Crystal & System & Functional & Length of the new Ga-H bond in the product [Å] \\
\hline
OH-terminated α-cristobalite SiO₂(101), 4.9 single SiOH/nm² & reaction O-GaEt2* → O-GaHEt* + CH2=CH2 (β-hydride elimination; following O-H* + GaEt3 → O-GaEt2* + C2H6; the grafted Ga is bonded to one O and one OH of the surface), surface cell area 1.63 nm² & r2SCAN+rVV10 & 1.55 \\